Computed values

1. Pt3SeS5 (space group No. 8), nanosheet, 1 ML: r2SCAN+D3(BJ) harmonic mean of the directional hole effective masses 1.381 m_e
2. CdHfN2 (space group P3m1): r²SCAN harmonic mean of the directional hole effective masses 0.391 m_e
3. Al2SiSe (space group No. 122): LDA harmonic mean of the directional hole effective masses 0.553 m_e, Hill shear modulus 32.31 GPa, modulus of elasticity (Hill average) 83.26 GPa, c11 92.80 GPa, c12 53.66 GPa, c13 49.89 GPa
4. Zr3Mn3Ir3SiGe2 (space group Imm2): r²SCAN harmonic mean of the directional hole effective masses 0.338 m_e, ZrMnIrGe–ZrMnIrSi mixing energy (F-43m endmembers as reference) -0.888 meV atom⁻¹